monoclinic Sn₂Ge₃Te₅ (space group Cm), (010) surface, 8.5 Å thick
functional: DFT (PBEsol)
surface energy: 0.32 J m⁻²

orthorhombic Y₃Co (space group Pnma), (100) surface, 10.3 Å thick
functional: MS1
remark: doubtful: it includes the strain energy of another functional's geometry
surface energy: 1.15 J m⁻²